First-principles data

Crystal; Symmetry; Method; Volume [Å³/atom]
Rb2LiNiF6; #225; PBEsol; 13.2